Calculations on the O atom (of those within 4 Å) whose 1s level changes most at an O vacancy (charge +2) in amorphous gallium-zinc oxide (5:1 Ga:Zn) with r2SCAN with half a core hole (remark: such values missed their lab check; a learned potential made the glass; some sites include a lasting rearrangement of the glass) yield an O K-edge XAS centroid shift std. dev. (1σ, 35 sites) of 0.33 eV, a shift of the intensity-weighted mean energy of the oxygen K-edge absorption from the same atom's defect-free value, averaged across the 6 sites where the absorber is bound to 2 Ga and 1 Zn of -0.02 eV, a shift of the O K-edge absorption centroid relative to the same atom without the defect, mean over the 20 sites bonded to 3 Ga of -0.19 eV and a shift of the intensity-weighted mean energy of the oxygen K-edge absorption from the same atom's defect-free value, averaged across the 5 sites where the absorber is bound to 3 Ga and 1 Zn of -0.06 eV.
With r2SCAN with half a core hole, we obtain for the O atom (of those within 4 Å) whose 1s level changes most at an O vacancy (charge 0) in amorphous indium-zinc oxide (2:1 In:Zn) (remark: such values missed their lab check; a learned potential made the glass; some sites may ionize in a larger cell; some sites aren't minima in HSE06; some sites include a lasting rearrangement of the glass) an O K-edge XAS centroid shift std. dev. (1σ, 23 sites) of 0.17 eV, a shift of the O K-edge absorption centroid relative to the same atom without the defect, mean over the 7 sites bonded to 3 In of -0.18 eV, a shift of the intensity-weighted mean energy of the oxygen K-edge absorption from the same atom's defect-free value, averaged across the 6 sites where the absorber is bound to 3 In and 1 Zn of -0.17 eV and a shift of the O K-edge absorption centroid relative to the same atom without the defect, mean over the 5 sites bonded to 4 In of -0.24 eV.